Computed values

r2SCAN meta-GGA run on YCu2O4 in I41/a finished: energy to give off O2 = 2.64 eV per molecule, mass that the first step gives off as O2 = 2.9 %
HSE06 hybrid DFT run on HgZnF4 in Cmmm finished: calculated least direct gap = 3.49 eV, density = 6.65 g/cm³, energy above competing phases = 34 meV/atom
DFT (PBE) run on YbO (ytterbium oxide) in Fm-3m finished: density = 11.23 g/cm³, energy above competing phases = -360 meV/atom, cohesive energy = 5.24 eV/atom, states at Fermi level = 0.59 per eV per atom
r2SCAN meta-GGA run on Mn3Ni2Si in Fd-3m finished: formation energy = -0.41 eV per atom
r2SCAN meta-GGA run on In6CrO12 (indium chromium oxide) in R-3 finished: formation energy = -1.72 eV per atom
r²SCAN+rVV10 run on K2NiBr6 (potassium nickel bromide) in P-3m1 finished: net magnetic moment = 0.00 μB per atom
r²SCAN+U run on Fe8Ge3O16 in P1 finished: largest atomic moment = 3.97 μB, magnetisation = 1.04 T, lead of parallel spins over the best other order = -80.9 meV per magnetic atom
r2SCAN meta-GGA run on K2UO4 in I4/mmm finished: density = 5.08 g/cm³, energy above competing phases = -64 meV/atom, cohesive energy = 5.50 eV/atom
r2SCAN meta-GGA run on CdZrF6 (cadmium zirconium fluoride) in Fm-3m finished: density = 3.48 g/cm³, energy above competing phases = 37 meV/atom, cohesive energy = 4.94 eV/atom
the RPA on formation and cohesion (on PBEsol's orbitals) run on δ-Ni2Al3 in P-3m1 finished: formation energy by the RPA = -0.57 eV per atom [expt.: formation enthalpy -282.4 kJ/mol (hexagonal, 298 K)]
HSE06 hybrid DFT run on Ba4Sr2Ta2O11 in P1 finished: net magnetic moment = 0.00 μB per atom
r2SCAN meta-GGA run on intermetallic YMnGa in P63/mmc finished: net magnetic moment = 0.00 μB per atom
r²SCAN+rVV10 run on Cu2IO6 in P42/mnm finished: formation energy = -0.51 eV per atom
r²SCAN+U run on Ba4Mn3MoO12 in R3m finished: formation energy = -2.60 eV per atom
r²SCAN+rVV10 run on CsHg4Cl5 (cesium mercury chloride) in Cm finished: net magnetic moment = 0.00 μB per atom
DFT (PBE) run on KNaO (potassium sodium oxide) in P4/nmm finished: density = 2.52 g/cm³, energy above competing phases = 15 meV/atom, cohesive energy = 2.78 eV/atom